Simulation summary

We ran r²SCAN+rVV10 on polar orthorhombic (Pca21) ZrO2 with Sc on 6.25% of the cation sites and Cl on 3.12% of the anion sites (stress-free, one quasi-random Zr30Sc2O62Cl2 cell) and found that its effective coordination number (ECN) of Cl is 3.1 and its mean bond length of chlorine atoms is 2.468 Å.